First-principles data

Within DFT-HSE06, a (110) slab of Ni2PdPt2Fe5 (P4/mmm, tetragonal) (3.7 Å film) is found to have a total magnetic moment per atom of 1.92 Bohr magnetons per atom.
Within DFT-r2SCAN, the (100) surface of LaRuFeSi2 (I-4m2) (8.2 Å film) is found to have a total magnetic moment per atom of 0.31 Bohr magnetons per atom.
Within DFT-PBEsol, a (110) slab of Cu4NiRh (P4/mmm, tetragonal) (5.4 Å film) is found to have a total magnetic moment per atom of 0.11 Bohr magnetons per atom.
Within DFT-HSE06, Co3WTi2Ge3 (Amm2, orthorhombic) is found to have a total magnetic moment per atom of 0.33 Bohr magnetons per atom.
A (110) slab of GdMg3 (Fm-3m, cubic) (7.7 Å film) was studied in DFT-r2SCAN (remark: not the ground state), where its total magnetic moment per atom equals 2.06 Bohr magnetons per atom.
Within MS1, the (100) surface of RbMgMnCl6 (C2) (13.0 Å film) is found to have a total magnetic moment per atom of 0.44 Bohr magnetons per atom.
Within vdW-DF2, a sheet of CoSb2O3Br2 (P-1, triclinic) (2 layers) (remark: not the ground state) is found to have a total magnetic moment per atom of 0.38 Bohr magnetons per atom.
NaCl-type GdP was studied in DFT-PBEsol, where its total magnetic moment per atom equals 3.49 Bohr magnetons per atom.